Computed values

HSE06 predicts that a defect pair of Zn-site In and Zn-site Cu (In_Zn–Cu_Zn) in ZnO (energetically preferred configuration in each charge state) (remark: a doubtful electronic state; its two charges lie on unlike sites or axes; not checked against measurements) has a transition level above the valence band top at a hydrostatic volume change of -1.5% (+1/0) of 2.317 eV, a transition level above the valence band top at a hydrostatic volume change of +1.5% (+1/0) of 2.308 eV, a transition level above the valence band top at +2% biaxial strain in the (001) plane (+1/0) of 2.298 eV, a transition level above the valence band top at -1% strain under uniaxial stress along [100] in the most favourable orientation (+1/0) of 2.301 eV and a transition level above the valence band top at +1% strain under uniaxial stress along [100] in the most favourable orientation (+1/0) of 2.307 eV. a mean-field microkinetic model on rev-vdW-DF2 (worse than guessing on published processes) predicts that the thermal ALD recipe for CoSi2 with CoCl2(TMEDA) first, SiHCl3 second and H2 third on (110)-oriented, Co/Si-terminated CoSi2 (doses: 10 Pa for 2 s then 100 Pa for 10 s then 100 Pa for 10 s, with 5 s purges, tmeda: tetramethylethylenediamine) (remark: this model missed its lab check; growth from the precursor alone may be false; the model has no sink for the precursor's carbon, so any that stays limits growth; some by-products' volatility is assumed; self-limited growth, off the film's composition) has a net Co growth per cycle (100 °C) of 0.18 atoms/nm², a net Si growth per cycle (100 °C) of 0.093 atoms/nm², a net Co growth per cycle (300 °C) of 7.7 atoms/nm², a net Si growth per cycle (300 °C) of 7.8 atoms/nm², a net Co growth per cycle (400 °C) of 9.7 atoms/nm² and a net Si growth per cycle (400 °C) of 9.7 atoms/nm². LAK on r2SCAN geometries predicts that an O atom (bonded to 2 Ga and 1 Zn; 2.86 Å from the defect) at interstitial H (charge -1; as a hydroxyl; nearest metals Ga at 2.3 Å, Ga at 2.4 Å, Ga at 2.4 Å, Zn at 2.7 Å and Ga at 3.1 Å) in amorphous oxide of Ga and Zn in the atomic ratio 5:1 (remark: such values missed their lab check; a learned potential made the glass; metals trap two of the electrons; includes a lasting rearrangement of the glass) has a quadrupole coupling C_Q of ¹⁷O of 5.11 MHz. LDA + Kubo-Greenwood on PBEsol geometries gives randomly placed Ar atoms on Mo sites in cubic Mo (Im-3m) (mean over directions with stationary atoms, 6.0 defects for every 100 sites of the host lattice) a residual resistivity of 47.6 μΩ cm and a residual resistivity per defect concentration of 7.9 μΩ cm per % of sites. r2SCAN+rVV10 gives FE Hf0.5Zr0.5O2(111) (Pca2_1) between (111)-oriented platinum plates with no voltage across them (6 cation planes thick, ordered alloy, fcc Pt strained to fit the film, abrupt single-domain model, polarization counted from cubic fluorite, with W in place of all the outermost cations and 1 O added for each outermost cation at its top interface, at the bottom electrode) (remark: this method missed its lab check; an electrode reconstructed; sensitive to spin; includes any change in the interface's bonding) a change in the electron barrier on polarization switching (pointing away from the electrode minus toward it) of -0.04 eV and an effective screening length of -0.007 Å. r2SCAN on r2SCAN+rVV10 geometries gives an O atom (in C2H7O3Si; bonded to H and Si; donating an H bond to O) of the adsorbed product of the step O-Si(OMe)3* + H2O → O-Si(OH)(OMe)2* + MeOH (earlier: Si(OMe)4 binds at O-H and loses OMe as MeOH) on a-SiO2 (4.1 OH/nm²) (surface coverage 0.69 nm⁻²) (remark: one small patch, and a learned potential made the glass; the surface is metastable, as it has a lower form; the product may have lower forms) a Bader charge of O (ground state) of -1.52 e, a Bader charge of O (with the core hole, counting its charge) of -0.87 e and an adsorbate's gain of Bader electrons with the core hole (which overstates the charge transfer) of 0.13. DD-r2SCAN gives Al on Zr's site next to Ti on Hf's site in HfZrO4 (Pc) (an ordered alloy, in its lowest form at each charge) (remark: not checked against measurements) a relaxation volume (charge -2, Fermi level at the valence band top) of -1.0 Å³ and a relaxation volume (charge -2, Fermi level at the conduction band bottom) of -5.3 Å³. RPBE predicts that an isolated Ag adatom on strained Cu(111) (in-plane ε_xx = ε_yy = −1.5%) (remark: the same calculation in r2SCAN+rVV10 missed its lab check on metal adatoms) has an adsorption energy from the free atom (negative if bound) of -1.799 eV. DD-r2SCAN predicts that Al on Si's site next to a vacancy of O in HfSiO4 (I41/amd) (in its lowest form at each charge) (remark: the supercell may bias an open shell's anisotropy; not checked against measurements) has a slope of the formation energy with tensile biaxial strain in the (001) plane (charge 0) of 8 meV/%, a slope of the formation energy with tensile strain under uniaxial stress along [100] (charge 0, minimum over orientations) of -1 meV/% and a slope of the formation energy with tensile strain under uniaxial stress along [100] (charge 0, maximum over orientations) of 9 meV/%. PBEsol ΔSCF on r2SCAN+rVV10 geometries gives a Cl atom (bonded to 3 W of the surface) of the adsorbed product of the step HfCl4 → HfCl3* + Cl* on p(2×1)-O/W(110) (0.5 ML, threefold hollow) (surface coverage 0.88 nm⁻²) (remark: not checked against measurements; the product may have lower forms) a core-level Cl 2p3/2 binding-energy shift (relative to Cl bonded to Hf in gaseous HfCl4, after adding the adsorbate-free surface's work function) of -1.71 eV. r2SCAN+rVV10 predicts that a surface Cu atom (bonded to O; 1.0 Å below the adsorbate-free surface's top heavy atom; one of 3 alike) beside reacted SiH2(NHtBu)2 (split into C8H21N2Si (on Cu and O) and OH (with O from the slab, with no bond to the surface)) on Cu2O(111) (clean surface) (surface coverage 0.81 nm⁻²) (remark: another termination may be more stable; the surface is metastable, as it has a lower form; includes a rearrangement of the slab; other products may be lower) has a bond length Cu-O of 1.91 Å. r2SCAN+rVV10 predicts that the etch step (*Ge)2GeF2 + HF(g) + H2O(g) → (*Ge)GeF3 + *GeH + H2O(g) (HF breaking the Ge-Ge back bond, with H2O as the proton's relay; once the site has reacted with 1 HF) on Ge(111) surface with each topmost Ge atom bonded to one H atom (1.25 nm² supercell) (remark: its k-points omit Γ, so the gap may be too wide) has a highest occupied level of the slab (before the step, relative to vacuum) of -5.20 eV, a lowest unoccupied level of the slab (before the step, relative to vacuum) of -3.65 eV and a highest occupied level of the slab (after the step, with any gaseous product gone, relative to vacuum) of -5.45 eV. PBEsol gives Hf0.25Zr0.75O2 with the monoclinic P21/c structure, Ga acceptors on 12.5% of the cation sublattice, O-site vacancies (3.12%) providing charge compensation (fully relaxed, single Zr21Hf7Ga4O62 SQS) (remark: not checked against measurements; the polar phase is strongly distorted) an energy relative to the polar Pca21 phase of -47.1 meV per formula unit. r2SCAN on r2SCAN+rVV10 geometries predicts that the reaction Si-O + HF → Si-F + H-O of one molecule with one Si-O bond in CaMgSi2O6 in non-crystalline form (for one 1.6 Å Si–O bond chosen for a low-energy transition state, attacked Si bonded to 4 O, leaving O bonded to 1 Si and 2 Ca at 94° and 134° to that bond) (remark: not checked against measurements; a learned potential made the glass; other bonds change too; the search is unsure in glasses with a metal) has an energy of the molecule beside the bond before it reacts (relative to the free gas and the empty glass) of -0.82 eV. r²SCAN predicts that Al-site Ca (Ca_Al) in cubic Al3Sc (Pm-3m) (chemical potentials bounded by the elemental phases or spontaneous vacancy formation, competing compounds not considered) (remark: not checked against measurements) has a solution energy (Al-rich, Ca from bulk Ca) of 2.10 eV and a solution energy (Sc-rich, Ca from bulk Ca) of 1.45 eV. RPBE gives a N3≡Ga• dangling bond near the SiO2/GaN polar-face interfaces (0.7 Å into the GaN from interface 1, the Ga face, (0001), of GaN against SiO2, total charge 0, reaction: Ga• + H2S → Ga-SH + H) (remark: one path at one site in one model; a route with other bond changes is lower; the released atom ends up bonded, not free; more than one step, with one saddle converged; not checked against measurements) an energy of the transition state relative to the neutral dangling bond alone and H2S in the gas of 2.50 eV. PBEsol on r2SCAN geometries predicts that Ta diffusing interstitially in cubic Mo3Si (Pm-3n) (remark: not checked against measurements) has a migration barrier (in all three dimensions) of 1.99 eV, a solution energy at the highest saddle (against bulk Ta) of 9.22 eV, an energy of the true interstitial above the lowest form, where it takes a host atom's site of 1.47 eV and a migration barrier as a true interstitial, never resting on a host atom's site of 0.97 eV. PBEsol ΔSCF on r2SCAN+rVV10 geometries predicts that a surface Ni atom (bonded to 5 Si, and to Al of the adsorbate; 0.2 Å below the adsorbate-free surface's top heavy atom) beside intact adsorbed AlMe2(OiPr) on clean (010) face of orthorhombic NiSi (Pnma, shortest axis b) (surface coverage 0.44 nm⁻²) (remark: its lab check passed, but had no case like this; the thin slab distorts; the surface is metastable, as it has a lower form; at best metastable, as a reacted form is lower) has a core-level Ni 2p3/2 binding-energy shift (relative to the substrate's own line) of -0.27 eV. rev-vdW-DF2 predicts that SiH2CH3 adsorbed on the CH3-precovered (6.8 nm⁻²), Co/Si-terminated CoSi(100) surface (1.17 nm² surface supercell) (remark: this method missed its lab check on clean surfaces; the layer rearranges into a higher form than its reference, and a lower one may exist) has a formation energy (against CH4(g), SiH4(g) and H2(g)) of -0.23 eV and a change in adsorption energy from the clean surface (positive if weaker) of 0.79 eV. ωB97X-D3(BJ) gives gaseous RuH(NHSi(OSiH3)3)(C2H5)Cp(CO) (remark: a species has a lower, rearranged form) a dipole moment of 4.97 D. RPBE//rev-vdW-DF2 gives HI on ruthenium(0001) with a Me-amd precoverage of 3.1 per nm² (1.59 nm² cell, Me-amd: N,N'-dimethylacetamidinate) (remark: the same calculation in rev-vdW-DF2 missed its lab check on clean surfaces; an adsorbed state may be short-lived; the clean surface's cell may differ in width; it binds differently on the clean surface) a change in adsorption energy from the clean surface (positive if weaker) of 0.35 eV. HISS predicts that hydrogen interstitial (H_i) in a-In-Si-Zn-O with In:Si:Zn = 3:1:2 (simulation cell of 145 atoms, sample ID 3, Fermi level at the conduction band bottom, energies vs. ½H2) (remark: a learned potential made the glass; not checked against measurements) has a formation energy at the most stable site (charge +1) of -0.61 eV, a formation energy at the most stable site (charge -1, counting only the hydride at -1) of -0.28 eV and a formation energy at the most stable site (charge -1, as a hydroxyl beside two trapped electrons) of -0.67 eV. optB86b-vdW on r2SCAN geometries gives the Mg interstitial (Mg_i) in orthorhombic Ni2Si (Pnma) (remark: not checked against measurements; the whole cell distorts, so it may depend on the cell's size; it pushes an atom of Ni off its site) a solution energy (against bulk Mg) of 3.62 eV. PBEsol on r2SCAN+rVV10 geometries predicts that a vacuum-separated HfO2 (101) slab containing 6 cation planes and constructed from the tetragonal structure (space group P42/nmc) (indexed on a 3.6 × 3.6 × 5.2 Å cell, with 2 H2O taken up on each face, doped with 2 N for O and 1 O vacancy per 45 Å² cell, dopants in the outermost cation layer at the face with the lower vacuum level before doping) (remark: the same calculation in r2SCAN+rVV10 missed its lab check; the doped film is only metastable) has a segregation energy from the film's middle (negative if favorable) of -0.902 eV per N. r2SCAN+rVV10 predicts that the reaction O-H* + Sn(NEtMe)4 → O-Sn(NEtMe)3* + HNEtMe (first ligand exchange) on rutile SnO2(110), hydroxylated with 4.7 terminal OH/nm² and 4.7 bridging OH/nm² (surface cell area 1.29 nm²) (remark: crowded by its periodic images; other bonds change too; sensitive to the slab's thickness) has a H-N distance at the transition state (a bond that the reaction forms) of 1.45 Å, a Sn-O distance at the transition state (a bond that the reaction forms) of 3.39 Å, a O-H distance at the transition state (a bond that the reaction breaks) of 1.11 Å, a Sn-N distance at the transition state (a bond that the reaction breaks) of 2.12 Å and a lower bound on the transition state's imaginary frequency of 136 cm-1. HSE06 on r2SCAN geometries gives a Ga atom (with a share of the trapped electrons; neighbours O at 1.86, 1.88 and 2.03 Å; nearest metal Ga at 2.72 Å; 1.51 Å from the defect) at an O vacancy (charge 0; the missing O was bonded to 2 Ga and 1 Zn; nearest metals Ga at 1.5 Å, Ga at 1.7 Å, Zn at 2.6 Å, Zn at 3.2 Å and Ga at 3.6 Å) in amorphous oxide of Ga and Zn in the atomic ratio 2:1 (remark: such values missed their lab check; a learned potential made the glass) a quadrupole coupling C_Q of ⁷¹Ga of 20.4 MHz and a field-gradient asymmetry η of 0.58. r²SCAN gives cation-codoped polar orthorhombic HfO2 containing Sr (3.12% of cation sites) and Mo (3.12% of cation sites) (fully relaxed, single Hf30SrMoO64 SQS) (remark: not checked against measurements) a lattice constant a of 5.266 Å, a lattice constant b of 5.045 Å and a lattice constant c of 5.077 Å. r2SCAN+rVV10//rev-vdW-DF2 predicts that the reaction AlCpI* → Al(Cp)* + I* on Al-terminated NiAl(100) (remark: the same calculation in rev-vdW-DF2 missed its lab check; an adsorbate's ring lies on the surface, and has nearly left its metal) has an activation barrier from the adsorbed reactant of 0.17 eV. r2SCAN+rVV10 on rev-vdW-DF2 geometries gives an ordered monolayer of the alcohol C18H38O (R-OH → RO* + ½ H2, R = octadecyl) on bare Ir(111) (4.49 molecules per nm², 2 per cell) (remark: not checked against measurements) a work function of the uncoated surface of 5.64 eV. ωB97M-V//r2SCAN+rVV10 predicts that the reaction O-H* + SiH2Cl2 → O-SiH2Cl* + HCl (first ligand exchange) on hydroxylated anatase TiO2(001), with 4.7 terminal OH per nm² (1.28 nm² cell) (remark: r2SCAN+rVV10 missed its lab check on barriers; a more strongly bound state lies off this path; other bonds change too; the saddle covers only part of the step) has an activation barrier (from the adsorbed state) of 0.51 eV. TASK on r2SCAN geometries predicts that GaAlAs2 (P-4m2) with Be on 12.5% of the Al sites (1.4×10²¹ cm⁻³) (ordered alloy, periodic array of neutral dopants, at the undoped r2SCAN lattice, no spin-orbit coupling) (remark: not checked against measurements) has a number of free holes per dopant of 1. r²SCAN gives Mg on Zr's site next to Ta on Zr's site in monoclinic ZrO2 (P21/c) (in its lowest form at each charge) (remark: the supercell may bias an open shell's anisotropy; not checked against measurements) a lowest principal value of the elastic dipole (positive if it expands the crystal) (charge -2, Fermi level at the valence band top) of -8.5 eV, a middle principal value of the elastic dipole (positive if it expands the crystal) (charge -2, Fermi level at the valence band top) of -4.1 eV and a highest principal value of the elastic dipole (positive if it expands the crystal) (charge -2, Fermi level at the valence band top) of 3.0 eV.